formula & space group & functional & result \\
\hline
AgMo3O6(PO4)2 & P21/m & r2SCAN+U & computed band gap 1.76 eV \\
W5Si2 & R-3m & DFT-r2SCAN & magnetic moment 0.00 μB per atom \\